We ran r2SCAN meta-GGA on LaPdAl5 (space group P4/mmm, No. 123) and found that its V/N is 20 Å³ per atom. When V2WMo2 (space group R-3m, No. 166) is calculated with r²SCAN+rVV10, the V/N is 15 Å³ per atom.